Compound, Space group, Case, Theory, Remark, Result, measured
rhombohedral iron palladium, R3̄m, -, vdW-DF-cx, -, N(E) within ~0.2 eV of EF 0.864 states/eV per atom; mean carrier speed at the Fermi energy 3.788 10⁵ m/s; near-EF spin polarization -68.17 %; maximum site-projected spin moment 2.824 Bohr magnetons; relative energy E_rel vs. the CsCl-type polymorph -65.19 meV atom⁻¹, "FePd (P4/mmm): ordered moment 2.9 μB (for Fe, neutron diffraction)"
alpha-TiAu, -, "ε_[001] = -1.6%, uniaxial", r²SCAN-L, -, N(E) within ~0.2 eV of EF 0.530 states/eV per atom; mean carrier speed at the Fermi energy 3.927 10⁵ m/s; strain energy 1.385 meV atom⁻¹; stress along the uniaxial loading direction (positive for tension) -1.621 GPa, -
rhombohedral ordered Sn₀.₅Ge₀.₂₅Si₀.₂₅, R3m, -, BEEF-vdW, -, N(E) within ~0.2 eV of EF 0.100 states/eV per atom, -
tetragonal Hf₂O, P4₂/mnm, -, rMS-RPBEl, -, N(E) within ~0.2 eV of EF 0.414 states/eV per atom, -
tetragonal Nb₃Fe₂Cu, P4/mmm, -, MS-PBEl, -, N(E) within ~0.2 eV of EF 0.860 states/eV per atom; near-EF spin polarization 36.61 %; maximum site-projected spin moment 1.470 Bohr magnetons, -
rhombohedral Hf₂NiAl₃, R3̄m, -, PBEsol, -, N(E) within ~0.2 eV of EF 0.873 states/eV per atom; VRH shear modulus G 92.12 GPa; Hill-averaged Young's modulus 226.5 GPa; elastic stiffness constant C11 262.2 GPa; elastic stiffness constant C12 68.65 GPa; elastic stiffness constant C13 80.77 GPa, -
tetragonal LuPt₂Al₂, P4/nmm, "ε_[110] = +2%, uniaxial", SG4, -, N(E) within ~0.2 eV of EF 0.470 states/eV per atom; strain energy 3.270 meV atom⁻¹; stress along the uniaxial loading direction (positive for tension) 2.714 GPa, -
rhombohedral KReF₆, R3̄m, -, PBEsol, "doubtful: the average over energy may be far from the value at the Fermi level itself, and can even change the other way", N(E) within ~0.2 eV of EF 0.959 states/eV per atom, -
rhombohedral CaTcF₆, R3̄, "(0001) biaxial strain, ε∥ = -3%, ε⊥ = 0", LDA, "doubtful: the average over energy may be far from the value at the Fermi level itself, and can even change the other way", N(E) within ~0.2 eV of EF 1.933 states/eV per atom, -
tetragonal Cu₅Hg₂Al, I4/mmm, -, TM, doubtful: the cell isn't fully relaxed, N(E) within ~0.2 eV of EF 0.257 states/eV per atom, -
tetragonal WFe₂Ni, P4/mmm, biaxially strained by +0.8% in the (001) plane, r2SCAN, -, N(E) within ~0.2 eV of EF 0.519 states/eV per atom; mean carrier speed at the Fermi energy 3.606 10⁵ m/s; near-EF spin polarization -42.99 %; maximum site-projected spin moment 1.720 Bohr magnetons; orbital part of the moment on the most strongly magnetic element 0.043 Bohr magnetons; strain energy 1.476 meV atom⁻¹, -
orthorhombic MoW₂Ge, Ama2, lattice parameters set to MoCr₂Ge values, mBEEF, -, N(E) within ~0.2 eV of EF 0.379 states/eV per atom, -